compound  symmetry  functional  result
Ba4CaO12Pu3  C2/m  r2SCAN+U  nearest neighbours (Pu–O) 2.05 Å; nearest neighbours (Ca–O) 2.31 Å; nearest neighbours (Ba–O) 2.79 Å
CrMn3N  Pmn2_1  r²SCAN  nearest neighbours (Mn–N) 1.94 Å; nearest neighbours (Cr–N) 1.95 Å
Cs6S6U  R-3  r2SCAN+rVV10  nearest neighbours (U–S) 2.60 Å; nearest neighbours (Cs–S) 3.32 Å
CsGdSeTe  P6_3mc  r2SCAN+rVV10  nearest neighbours (Gd–Se) 2.94 Å; nearest neighbours (Gd–Te) 3.11 Å; nearest neighbours (Cs–Se) 3.61 Å
GdNi2  Fd-3m  r²SCAN  nearest neighbours (Ni–Ni) 2.53 Å; nearest neighbours (Gd–Ni) 2.96 Å
C2H2AgClN2S2  P2_12_12_1  r2SCAN+rVV10  nearest neighbours (N–H) 1.03 Å; nearest neighbours (C–H) 1.08 Å; nearest neighbours (C–N) 1.29 Å; nearest neighbours (C–S) 1.69 Å; nearest neighbours (H–Cl) 2.19 Å; nearest neighbours (Ag–S) 2.51 Å
Cr2MoO8  Cmm2  r2SCAN+U+rVV10  nearest neighbours (Cr–O) 1.55 Å; nearest neighbours (Mo–O) 1.69 Å
Ba2GeSi3  Fmmm  r²SCAN  nearest neighbours (Si–Si) 2.38 Å; nearest neighbours (Ge–Si) 2.48 Å; nearest neighbours (Ba–Si) 3.43 Å
In2Rh3Sn2  R-3m  r²SCAN  nearest neighbours (Rh–Sn) 2.67 Å; nearest neighbours (Rh–In) 2.78 Å
AlNaO8S2  C2/m  r²SCAN  nearest neighbours (S–O) 1.44 Å; nearest neighbours (Al–O) 1.84 Å; nearest neighbours (Na–O) 2.43 Å
Au4Ga7La3  C2/m  r²SCAN  nearest neighbours (Au–Ga) 2.57 Å; nearest neighbours (La–Ga) 3.16 Å; nearest neighbours (La–Au) 3.19 Å
Fe2Y3  P4/mbm  r²SCAN  nearest neighbours (Fe–Fe) 2.34 Å; nearest neighbours (Y–Fe) 3.01 Å